Simulation summary

| Compound | Symmetry | Case | Functional | Remark | Reciprocal of the direction-averaged inverse hole effective mass [m_e] |
|---|---|---|---|---|---|
| Cd4HgZnTe6 | P3m1, no. 156 | ε_[0001] = +1%, uniaxial | PBEsol | doubtful: the gap is so narrow that the bands may be inverted | 0.081 |